Computed values

According to LDA, ordered SnGe0.5Si1.5N4 (space group Cc) has an energy of mixing ΔE_mix (reference states: Ge3Si3N8 and Sn3Si3N8, both in space group Cc) of -23.16 meV per atom.